compound	symmetry	theory	net moment [μB per atom]
Gd3Y5O12	P1	r2SCAN	0.35
Eu2Mg3H10	C2/m	r2SCAN	0.93
CrI2	C2/m	r²SCAN+U+rVV10	0.00
K2MnP2S6	P21/c	r²SCAN+rVV10	0.00
cubic Ba<sub>2</sub>MnUO<sub>6</sub>	Fm-3m	r²SCAN+U	0.50
rhombohedral Sr<sub>2</sub>RhRuO<sub>6</sub>	R-3	r2SCAN	0.30
TiVO4	Cm	r²SCAN+U	0.17
rhombohedral Y<sub>8</sub>CN<sub>3</sub>	R-3m	r²SCAN+rVV10	0.00